DFT results

Ru(0001) with 4.0 O per nm² on its terrace, etch step *RuO2 + *O → RuO3(g) (the Ru is an adatom, and takes O from the terrace), 1.01 nm² cell by r2SCAN+rVV10 -> Ru-O separation at the saddle point (bond formed in the reaction) 2.19 Å, Ru–O separation at the saddle point (shortest of 3 bonds broken in the reaction) 2.00 Å, length of the longest of 3 scissile Ru-O bonds in the transition-state geometry 2.61 Å, lower-bound estimate of the imaginary harmonic frequency at the transition state 128 cm⁻¹
amorphous SiO2 surface with 4.1 F atoms per nm², reaction RuO4 → RuO4* (with its Ru=O added across a bond of the surface's Si, which opens), 1.45 nm² cell by r2SCAN+rVV10 (remark: an unconfirmed saddle; one patch of a glass that a learned potential made; the slab has a lower form) -> d_TS(Ru–O) of the bond formed in the reaction 2.04 Å, d_TS(O–Si) of the bond formed in the reaction 1.68 Å, O–Si separation at the saddle point for the bond that breaks 2.20 Å, lower bound on the imaginary frequency along the reaction coordinate at the transition state 25 cm⁻¹
a-HfO2 slab with 6.7 surface OH per nm², reaction RuCp2 → Ru(C5H5)* + C5H5* (RuCp2 = bis(cyclopentadienyl)ruthenium), 1.19 nm² cell by r2SCAN+rVV10 (remark: crowded by its periodic images; one patch of a glass that a learned potential made; the saddle covers only part of the step; the saddle may be that of another motion) -> d_TS(Ru–O) of the bond formed in the reaction 2.11 Å, d_TS(C–Hf) of the bond formed in the reaction 2.66 Å, smallest of the 5 scissile ruthenium–carbon bond distances at the transition state 2.96 Å, longest of the 5 scissile Ru–C bond lengths in the TS geometry 4.95 Å, lower bound on the imaginary frequency along the reaction coordinate at the transition state 46 cm⁻¹
β-Si3N4(0001) surface terminated with 6.0 OH nm⁻² and 6.0 NH nm⁻², reaction Ru(tmm)(CO)3 → Ru(tmm)(CO)2* + CO (Ru(tmm)(CO)3 = tricarbonyl(trimethylenemethane)ruthenium), 1.50 nm² cell by r2SCAN+rVV10 (remark: the slab has a lower form) -> d_TS(Ru–O) of the bond formed in the reaction 2.63 Å, Ru–C separation at the saddle point for the bond that breaks 2.67 Å, lower bound on the imaginary frequency along the reaction coordinate at the transition state 106 cm⁻¹